Calculated properties

formula	case	functional	remark	result
a free-standing (101) film of 4 cation layers cut from polar orthorhombic (Pca21) Hf0.5Zr0.5O2	polar axis c, Hf and Zr in alternate planes, 1×2 cell, with 1 × (O²⁻ added on the positive face and O²⁻ taken off on the negative face) per 74 Å² cell	r²SCAN+rVV10	not checked against measurements; it may have no barrier to the lower form; only metastable	mean M–(μ_2-O) bond distance on the face with positive bound charge 1.99 Å; ⟨q_Bader⟩ of O_2c at the positive polar surface -1.22 e; mean M–(μ_3-O) bond distance on the face with positive bound charge 2.16 Å; ⟨q_Bader⟩ of O_3c at the positive polar surface -1.31 e; mean M–(μ_4-O) bond distance on the face with positive bound charge 2.21 Å; ⟨q_Bader⟩ of O_4c at the positive polar surface -1.29 e
vacuum-separated ZrO2 (001) slab containing 6 cation planes and constructed from the non-centrosymmetric orthorhombic structure (space group Pca2_1)	polar axis c, each side gains 1 H2O for every 27 Å² cell, face names follow the film's polarization when cut	r²SCAN+rVV10	not checked against measurements; the film left that phase as it relaxed, and what it became depends on the search	average metal–oxygen bond distance for O bonded to 2 cations at the negatively poled surface 2.00 Å; average Bader charge of O bonded to 2 cations at the negative polar face -1.24 e; average metal–oxygen bond distance for O bonded to 3 cations at the negatively poled surface 2.13 Å; average Bader charge of O bonded to 3 cations at the negative polar face -1.34 e; mean bond length ⟨d⟩ between OH and its 2 cation neighbours on the face with negative bound charge 2.19 Å; mean atoms-in-molecules (AIM) charge of OH shared by 2 cations on the negatively poled face -0.69 e